Simulation summary

Within Stillinger-Weber (force field), ordered CdSe0.5S0.5 (Cmmm, #65) is found to have an alloy formation enthalpy from the P42/mnm parent compounds CdS and CdSe of 2.794 meV per atom.